Crystal	Space group	System	Functional	Result
K₃RhHfSb₃F₂₄	#25	(101) slab	DFT-r2SCAN	surface energy 0.2 J m-2
Y₃NiBi₃	#119	-	DFT-r2SCAN	volume per atom 28 Å³ per atom